Computed values

B diffusion along the [1-210] symmetric tilt boundary with a (10-13) boundary plane in hcp Ru was studied in DFT (r2SCAN) (remark: this method missed its lab check), where its migration barrier of the interstitial B (along [1-210]) equals 2.27 eV and its migration barrier of the interstitial B (along [30-3-2]) equals 3.46 eV.